Computed values

At the r2SCAN meta-GGA level, the N-for-O substitution in amorphous Ga-Zn oxide with 1 Ga to every 1 Zn (charge -1, as a nitride ion, with N bonded to Ga at 1.89 Å, Zn at 1.93 Å, Ga at 1.95 Å, Zn at 2.02 Å) (remark: a learned potential made the glass) shows a highest harmonic vibrational frequency of the defect atoms (host fixed) of 684 cm-1 and an AIM charge q(N) of that atom of -1.61 e.

According to optB88-vdW//rev-vdW-DF2, the formation of Al* and N(CH3)2* from Al(N(CH3)2)* over the Al-terminated (100) facet of RuAl (remark: the same calculation in rev-vdW-DF2 missed its lab check) has an ETS − EIS, with the adsorbed reactant as initial state of 0.83 eV.

According to rev-vdW-DF2, the reaction NiCp(NO)(g) + 6 SiH2Cl2(g) → NiSi2(s) + CpH(g) + 4 SiHCl3(g) + 7/2 H2(g) + NO(g) (remark: this method missed its lab check, putting depositions too far uphill) has a ΔE_rxn (electronic) of -0.55 eV, a ΔG_rxn (200 °C, each gas at 1 bar) of -1.82 eV, a ΔG_rxn (300 °C, each gas at 1 bar) of -2.05 eV and a ΔG_rxn (400 °C, each gas at 1 bar) of -2.29 eV.

At the r2SCAN+rVV10 on rev-vdW-DF2 geometries level, an ordered monolayer of the thiol C12H23F3S (R-SH → RS* + H*, R = 12,12,12-trifluorododecyl, H* on a surface anion) on (001) face of bare monoclinic HfO2 (2.53 molecules per nm², 2 per cell) (remark: not checked against measurements; includes a rearrangement of the surface) shows a SAM formation energy per molecule vs the unfunctionalized surface and gas-phase precursor (negative if exothermic) of -2.78 eV.

At the HSE06-D3(BJ)//r2SCAN+rVV10 level, an inhibitor layer of ethanol (bound by EtOH + OH* → C2H5O* + H2O) on amorphous Al2O3 with 7.2 OH/nm² (1.11 nm² cell) (remark: r2SCAN+rVV10 missed its lab check on layers' densities and losses; one patch of a glass that a learned potential made; the slab has a lower form) shows a reaction energy per additional molecule on increasing the coverage from 0 to 0.9 nm⁻² of -0.25 eV, a reaction energy per additional molecule on increasing the coverage from 0.9 to 1.8 nm⁻² of -0.18 eV, a reaction energy per additional molecule on increasing the coverage from 1.8 to 2.7 nm⁻² of -0.17 eV, a reaction energy per additional molecule on increasing the coverage from 2.7 to 3.6 nm⁻² of -0.17 eV, a reaction energy per additional molecule on increasing the coverage from 3.6 to 4.5 nm⁻² of 0.01 eV and a reaction energy per additional molecule on increasing the coverage from 4.5 to 5.4 nm⁻² of 0.18 eV.

According to transition-state theory on rev-vdW-DF2//r2SCAN+rVV10, the reaction [C6H5N]H* + Ta(NMe2)5 → [C6H5N]Ta(NMe2)4* + HNMe2 (Ta(NMe2)5 = pentakis(dimethylamido)tantalum) at a full inhibitor layer of aniline (bound by aniline → C6H6N* + ½ H2; 2.0 per nm²) on clean W(110) surface (1.48 nm² cell, gas at 10 Pa) (remark: not checked against measurements; an unconfirmed saddle; with estimated vibrations) has an Arrhenius activation energy referenced to the adsorbed state at 250 °C of 0.65 eV, a log10[k(250 °C)/s⁻¹] for the adsorbed precursor state reacting of 3.3, a base-10 logarithm of the reverse rate coefficient in s⁻¹ at 250 °C of 10.0 and a log10 of the reaction probability per surface collision at 250 °C of -8.2.

At the r2SCAN+SOC + Boltzmann transport with a constant mean free path level, orthorhombic OsB2 (r2SCAN structure, axes a < c < b) (remark: the same calculation in r2SCAN missed its lab check; the mean Hall coefficient's sign depends on the scattering that is assumed) shows an initial slope dρ_H/dB of the ordinary Hall resistivity for B ∥ a at 295 K (negative if electron-like) of -0.383 ×10⁻¹⁰ m³/C, an ordinary low-field Hall coefficient RH for B ∥ b at 295 K (negative for electrons) of -3.24 ×10⁻¹⁰ m³/C, a low-field ordinary Hall coefficient RH at 295 K for B ∥ c of 2.17 ×10⁻¹⁰ m³/C and an orientationally averaged weak-field ordinary Hall coefficient at 295 K of -0.484 ×10⁻¹⁰ m³/C.

At the r2SCAN+rVV10//rev-vdW-DF2 level, HCl adsorbed on θ-CuAl2(001) with Al termination (remark: the same calculation in rev-vdW-DF2 missed its lab check on binding energies; some starts fell apart, so it may be short-lived) shows a free energy of adsorption with harmonic vibrational contributions at 200 °C and 10 Pa of 0.74 eV, a free energy of adsorption with harmonic vibrational contributions at 300 °C and 10 Pa of 0.93 eV and a free energy of adsorption with harmonic vibrational contributions at 400 °C and 10 Pa of 1.13 eV.

At the a collision-limit estimate on ωB97M-V//PBE0-D3(BJ) level, the gas-phase reaction Co(dmp)2 → Co(dmp) + dmp (dmp: 3-dimethylaminopropyl) (remark: not checked against measurements; a ground state's spin is unsure) shows a common logarithm of an upper bound on the high-pressure-limit rate constant in s⁻¹ at 200 °C of -10.9, a common logarithm of an upper bound on the high-pressure-limit rate constant in s⁻¹ at 300 °C of -5.0 and a common logarithm of an upper bound on the high-pressure-limit rate constant in s⁻¹ at 400 °C of -0.9.

According to r2SCAN meta-GGA, a substitutional Te atom (Te_Si) in diamond cubic Si (Fd-3m, no. 227) (charge +1, 1 unpaired electron) (remark: sensitive to a small gap between the defect's levels) has a smallest eigenvalue of the on-site force-constant matrix of Te of 8.4 eV/Å², an intermediate principal value of the onsite force-constant tensor Φii of the tellurium atom of 8.4 eV/Å² and a largest eigenvalue of the on-site force-constant matrix of Te of 9.2 eV/Å².

At the r2SCAN + Boltzmann transport with a constant mean free path level, NbNiTe5 (Cmcm, no. 63) (r2SCAN structure, axes a < b < c) (remark: this method missed its lab check; without dispersion, so weakly bound layers or chains may lie too far apart; a component's sign depends on the scattering that is assumed; so anisotropic that a polycrystal's value can lie far from the mean) shows an initial slope dρ_H/dB of the ordinary Hall resistivity for B ∥ a at 295 K (negative if electron-like) of -36.2 ×10⁻¹⁰ m³/C, an ordinary low-field Hall coefficient RH for B ∥ b at 295 K (negative for electrons) of 3.85 ×10⁻¹⁰ m³/C, a low-field ordinary Hall coefficient RH at 295 K for B ∥ c of 5.12 ×10⁻¹⁰ m³/C and an orientationally averaged weak-field ordinary Hall coefficient at 295 K of -9.08 ×10⁻¹⁰ m³/C.

At the transition-state theory on HSE06-D3(BJ)//r2SCAN+rVV10 level, (cyclopentadienyl)tris(dimethylamido)hafnium adsorbed on a full inhibitor layer of pivalic acid (bound by tBuCOOH + NH2* → C5H9O2* + NH3; 3.4 per nm²), less one molecule per cell, on amorphous Si3N4 film surface with NH2 and NH site densities of 4.3 and 4.3 nm⁻², respectively (1.16 nm² cell) (remark: not checked against measurements; one patch of a glass that a learned potential made; the slab has a lower form; with estimated vibrations) shows an Arrhenius activation energy Ea,des for desorption of the intact molecule, T = 250 °C of 0.75 eV, a log10 of the first-order rate constant for molecular desorption in s⁻¹ at 150 °C of 10.2, a log10 of the first-order rate constant for molecular desorption in s⁻¹ at 250 °C of 11.9 and a log10 of the first-order rate constant for molecular desorption in s⁻¹ at 350 °C of 13.0.